compound & symmetry & case & theory & calculated direct band gap [eV] & measured \\
\hline
GaBP$_2$ & P3m1 & [1$\bar{1}$00] axis strained uniaxially by -1% & M06-SX & 1.888 & - \\
anatase-type SnO$_2$ & - & - & evGW@r²SCAN & 4.931 & SnO2 (P42/mnm): band gap 3.6 eV (n-type) \\